According to DFT-HSE06, the (100) surface of RuN2 (Pnnm) (10.2 Å film) has a theoretical band gap of 0.00 eV.

According to HSEsol, the (010) surface of ZnTe (Pmmn) (13.2 Å film) has a theoretical band gap of 2.27 eV. Measurements on bulk ZnTe (F-43m) find a band gap of 2.26 eV (298 K).

At the DFT-r2SCAN level, tetragonal MnWV6 (P4/mmm, tetragonal) shows a volume of 13.1 Å3/atom.

According to DFT-r2SCAN, a (110) slab of monoclinic Cu3TlSe2 (C2/m, monoclinic) (11.1 Å slab) has an electron affinity of 3.61 eV.

At the DFT-HSE06 level, a (10-10) slab of hexagonal Ga6YCa2 (P6/mmm, hexagonal) (6.3 Å slab) (remark: doubtful) shows a density of states within about 0.2 eV of the Fermi energy of 0.501 states/eV per atom.

At the DFT-HSE06 level, the neutral oxygen vacancy (VO) (next to 1 Fe and 3 Ti) in triclinic Ti2FeO5 (P-1, triclinic) (supercell size: 32 atoms) shows a mean outward displacement of first-shell atoms from the defect site of 0.053 Å and a largest displacement magnitude among host-lattice atoms of 0.142 Å.

At the DFT-HSE06 level, trigonal NiAl8MoTiTa (P3m1, trigonal) shows a theoretical band gap of 0.00 eV.

At the rVV10 level, monoclinic Sn3Zr2S3Se7 (Cm, monoclinic) shows an enthalpy of formation of -0.73 eV/atom.

At the SOGGA11 level, a silver dopant on a gold site (AgAu) in orthorhombic AuLa2 (Pnma, orthorhombic) (1 out of 8) (remark: doubtful: it includes the strain energy of another functional's geometry) shows a substitution energy E_sub of 1.06 eV.

According to DFT-PBEsol, a (100) slab of tetragonal CoUP2 (P4/nmm, tetragonal) (5.5 Å slab) has an average nearest-neighbor distance of 2.394 Å, a vertical distance between the film's topmost and bottommost nuclei of 3.760 Å and a shortest interatomic distance d_min of 2.146 Å.

At the DFT-PBEsol level, a neutral copper-on-aluminum antisite (CuAl) (site 1 of 4) in trigonal Al9CuMoW (P312, trigonal) (supercell size: 36 atoms) shows a density of states within about 0.4 eV of the Fermi energy of 0.502 states/eV per atom.

At the MACE-MPA-0 (machine-learned potential) level, a (010) slab of monoclinic ScLuY2O6 (P2_1/c, monoclinic) (8.2 Å slab) shows a γ_surf of 1.30 J/m².

At the DFT-PBEsol level, a (001) slab of tetragonal TiHf4N4 (I4/m, tetragonal) (4.5 Å slab) shows a theoretical band gap of 0.00 eV.

According to DD-r2SCANH, Sc substituting for Lu (site 2 of 3) in Lu2Te3 (R-3) (1 in 12) has a theoretical largest gap near EF of 1.764 eV and a theoretical E_LUMO − E_HOMO of 1.764 eV.

At the PBEsol+DMFT level, IrCo2Al (P4/mmm) shows a maximum dynamically screened moment of a d shell in the paramagnetic state of 0.314 Bohr magnetons, a max. d-shell μ_inst of 1.464 Bohr magnetons and a quasiparticle mass enhancement of 1.454.

According to DFT-r2SCAN, cubic InAgLaMg (F-43m, cubic) has a unit cell dimension a of 7.366 Å.

At the WC level, the (100) surface of InAu5Sb2 (P21/m) (9.7 Å film) shows an E_vac − EF of 4.45 eV.

According to DFT-HSE06, a nitrogen dopant on a carbon site (NC) (site 2 of 4) in orthorhombic TiTa2C3 (Pmmm, orthorhombic) (8.33% N substitution) has a density of states within about 0.4 eV of the Fermi energy of 0.236 states/eV per atom.

According to DFT-r2SCAN, a (010) slab of monoclinic In4La3Mg2 (C2/m, monoclinic) (9.9 Å slab) has a density of states within about 0.2 eV of the Fermi energy of 0.685 states/eV per atom.

At the DFT-HSE06 level, a neutral H interstitial in Hf4Nb2Al3C3 (C2/c) (24-atom cell) shows a density of states within about 0.4 eV of the Fermi energy of 0.241 states/eV per atom.

At the DFT-r2SCAN level, monoclinic Sn6Au2Pd (C2/m, monoclinic) shows a volume of 26.1 Å3/atom.

According to DFT-r2SCAN, a (100) slab of tetragonal Ga2Ti2Y (I4/mmm, tetragonal) (6.0 Å slab) has a γ_surf of 1.72 J/m².

At the MACE-MPA-0 (machine-learned potential) level, Ga substituting for V in A15 V3Au (Pm-3n) (1 in 24) shows a substitution energy E_sub of -0.02 eV.

According to DFT-r2SCAN, Al substituting for Ge in MgPtPdGe (F-43m) (1 in 8) has a unit cell dimension a of 6.240 Å, an average distance from the dopant site to its 8 nearest neighbors of 2.652 Å and a volume change per atom of -0.506 %.

At the DFT-PBEsol level, a silver dopant on a zinc site (AgZn) in tetragonal GaZn2LiO4 (I-42m, tetragonal) (1 out of 8) shows a net spin magnetic moment per cell of 1 Bohr magnetons and a largest on-site spin moment of 0.307 Bohr magnetons.

According to optB86b-vdW, monoclinic Pt2Se3Te (P2/m, monoclinic) has a density of states within about 0.4 eV of the Fermi energy of 0.309 states/eV per atom.

At the r2SCAN+D3(BJ) level, a (111) slab of cubic Cu2P (Fm-3m, cubic) (15.6 Å slab) shows a theoretical band gap of 0.00 eV.

According to DFT-PBEsol, a (11-20) film of La4N2O (about 9 Å thick (on the ordered crystal's own axes)) has a density of states within about 0.2 eV of the Fermi energy of 0.606 states/eV per atom.

At the DFT-PBEsol level, a (110) slab of tetragonal Al5AuRu4 (P4/mmm, tetragonal) (8.6 Å slab) shows an E_vac − EF of 4.83 eV.

According to DFT-HSE06, Ag2CdSiSeTe3 (Cm) has a shortest interatomic distance d_min of 2.300 Å.

According to r2SCAN-L, cubic MgLi12Na19 (Fm-3m, cubic) has a density of states within about 0.4 eV of the Fermi energy of 0.502 states/eV per atom.

At the DFT-r2SCAN level, a (110) slab of monoclinic Al3Rh7 (C2/m, monoclinic) (7.8 Å slab) shows a density of states within about 0.2 eV of the Fermi energy of 0.866 states/eV per atom.